bare monoclinic HfO2(-111), surface Hf atom (bonded to 6 O, and to F of the adsorbate; 1.4 Å below the adsorbate-free surface's top heavy atom) beside intact adsorbed XeF2, coverage 0.76 per nm² by HSE06 ΔSCF on r2SCAN+rVV10 geometries (remark: its lab check passed, but had no case like this; its calibration, in a metal, may not carry over; at best metastable, as a reacted form is lower; less sure for a transition metal in a compound) => Hf 4f7/2 binding energy (referenced to the vacuum level of the adsorbate-free surface, calibrated to one measured line) 21.74 eV